ωB97M-V//r2SCAN+rVV10 predicts that the reaction O-H* + Hf(NMe2)4 → O-Hf(NMe2)3* + HNMe2 (Hf(NMe2)4 = tetrakis(dimethylamido)hafnium) at a full inhibitor layer of (dimethylamino)dimethyl(3,3,3-trifluoropropyl)silane (bound by SiMe2(C2H4CF3)(NMe2) + H* → SiC5H10F3* + C2H7N; 1.7 per nm²) on amorphous HfO2 film surface with an areal OH density of 6.7/nm² (1.19 nm² cell) (remark: not checked against measurements; a surface atom is drawn up, over an unknown barrier; one patch of a glass that a learned potential made; the top may be a constrained point on the way into the layer) has an E_TS − E(separated reactants) of 0.19 eV and a change in transition-state energy on inhibition, inhibited minus uninhibited, most favourable site on each surface of 2.32 eV.
optB88-vdW//r2SCAN+rVV10 predicts that the reaction TiI4 → TiI3* + I* at a full inhibitor layer of butanethiol (bound by BuSH → C4H9S* + ½ H2; 6.1 per nm²), less one molecule per cell, on bare Cu(111) slab (1.48 nm² cell) (remark: not checked against measurements; an inhibitor lifts off the surface, over an unknown barrier; from a constrained structure, not a true saddle; includes a rearrangement of the surface; other bonds change too; the inhibitors move aside, over an unknown barrier; the top may be a constrained point on the way into the layer) has an E_TS − E(separated reactants) of 1.09 eV and a change in transition-state energy on inhibition, inhibited minus uninhibited, most favourable site on each surface of 3.13 eV.